* diamond cubic Si [Fd-3m], substitutional Cl dopant (Cl_Si), charge +2, spin 1/2, about C2v symmetry, nucleus: Si with 4 Si at 2.35 to 2.36 Å, 5.68 Å from the atom with the most spin, mean of 4 alike: r2SCAN on HSE06 geometries atomic spin population (Voronoi partitioning) 0.010 electrons